Compound & System & Functional & Remark & NQCC C_Q for ¹⁷O [MHz] \\
\hline
a-InGaZnO$_4$ at a low density of 4.75 g/cm³ & O atom (bonded to 1 In and 2 Ga at 1.84 to 2.09 Å), pristine structure from quench run 7 & LAK on r2SCAN geometries & such values missed their lab check; a learned potential made the glass & 4.02 \\